First-principles data

harmonic transition-state theory on optB88-vdW//rev-vdW-DF2 predicts that Al(CH3)F2(ads) → Al(CH3)F(ads) + F(ads) on the Rh(100) surface (remark: the same calculation in rev-vdW-DF2 missed its lab check on barriers) has a log₁₀ of the forward rate constant k_f (s⁻¹) at 200 °C of 3.6, a log₁₀ of the forward rate constant k_f (s⁻¹) at 300 °C of 5.2, a log₁₀ of the forward rate constant k_f (s⁻¹) at 400 °C of 6.4, a 300 °C reverse rate constant per site at unit coverages, log10(k/s⁻¹) of 11.0 and a log10 of the reaction probability per incident gas molecule at 300 °C of -0.4.
harmonic transition-state theory on r2SCAN+rVV10//rev-vdW-DF2 gives the reaction MoO2(acac)2* → MoO2(acac)* + acac* on Mo(321) precovered with 5.4 CO per nm² (1.67 nm² cell, acac: acetylacetonate) (remark: the same calculation in rev-vdW-DF2 missed its lab check on clean surfaces' barriers; the surface itself rearranges; the layer rearranges into a higher form than its reference, and a lower one may exist; DFT didn't follow the whole path; may be too fast, as any rise to the separated fragments isn't counted) a log₁₀ of the forward rate constant k_f (s⁻¹) at 200 °C of 5.3, a log₁₀ of the forward rate constant k_f (s⁻¹) at 300 °C of 6.7, a log₁₀ of the forward rate constant k_f (s⁻¹) at 400 °C of 7.6 and a log10 of the reactive sticking probability at 300 °C, assuming no blocking by the layer of 0.0.
harmonic transition-state theory on r2SCAN+rVV10//rev-vdW-DF2 gives the reaction Ru(C6H6)(tmm)* → Ru(cyclo[CCHCHCHCHCH])(tmm)* + H* on Ru(0001) precovered with 10.1 O per nm² (1.59 nm² cell, tmm: trimethylenemethane) (remark: the same calculation in rev-vdW-DF2 missed its lab check on clean surfaces' barriers; may be too fast, as any rise to the separated fragments isn't counted) a log₁₀ of the forward rate constant k_f (s⁻¹) at 200 °C of 4.0, a log₁₀ of the forward rate constant k_f (s⁻¹) at 300 °C of 5.6 and a log₁₀ of the forward rate constant k_f (s⁻¹) at 400 °C of 6.8.
harmonic transition-state theory on RPBE//rev-vdW-DF2 predicts that CH2CHCH(CH2)O(ads) → CH2CCH(CH2)O(ads) + H(ads) on the Ir(100) surface has a log₁₀ of the forward rate constant k_f (s⁻¹) at 200 °C of 9.4, a log₁₀ of the forward rate constant k_f (s⁻¹) at 300 °C of 10.1, a log₁₀ of the forward rate constant k_f (s⁻¹) at 400 °C of 10.6 and a 300 °C reverse rate constant per site at unit coverages, log10(k/s⁻¹) of 7.7.
harmonic transition-state theory on optB88-vdW//rev-vdW-DF2 gives cyclo[CCH2CHCHCHCHCH2CH]* dissociating to cyclo[CCCH2CHCHCHCHCH2]* + H* on the θ-phase CuAl2(101) surface with Al/Cu termination (remark: the same calculation in rev-vdW-DF2 missed its lab check on barriers; the surface itself rearranges) a log₁₀ of the forward rate constant k_f (s⁻¹) at 200 °C of 1.3, a log₁₀ of the forward rate constant k_f (s⁻¹) at 300 °C of 3.7 and a log₁₀ of the forward rate constant k_f (s⁻¹) at 400 °C of 5.4.
harmonic transition-state theory on optB88-vdW//rev-vdW-DF2 gives SiH2Cl2(ads) → SiHCl2(ads) + H(ads) on Si-terminated NiSi2(111), PF3-precovered at 1.7 nm⁻² (A = 1.15 nm²) (remark: the same calculation in rev-vdW-DF2 missed its lab check on clean surfaces' barriers; an adsorbed state may be short-lived) a log₁₀ of the forward rate constant k_f (s⁻¹) at 200 °C of 7.6, a log₁₀ of the forward rate constant k_f (s⁻¹) at 300 °C of 8.4, a log₁₀ of the forward rate constant k_f (s⁻¹) at 400 °C of 8.9 and a 300 °C reverse rate constant per site at unit coverages, log10(k/s⁻¹) of 1.3.